DFT results

Calculations on the reaction Hf(NMe2)4 → HfC8H24N4(H)* (in which the surface's O-H bond parts, with what it took from the surface in brackets; Hf(NMe2)4 = tetrakis(dimethylamido)hafnium) at a full inhibitor layer of benzotriazole (bound by benzotriazole + OH* → C6H4N3* + H2O; 4.2 per nm²) on amorphous HfO2 with 6.7 OH per nm² (1.19 nm² cell) with r2SCAN+rVV10 (remark: one patch of a glass that a learned potential made; the inhibitors move aside, over an unknown barrier) yield a Bader charge of the reacting O atom at the transition state of -1.33 e, a Bader charge of the reacting H atom at the transition state of 0.60 e and a Bader charge of the reacting N atom at the transition state of -1.23 e.